Computed values

Within TPSS, I4Br3F in Imm2 (remark: doubtful: it includes the strain energy of another functional's geometry) is found to have an energy of mixing from IBr and IF in the Cmcm structure of -7.867 meV/atom.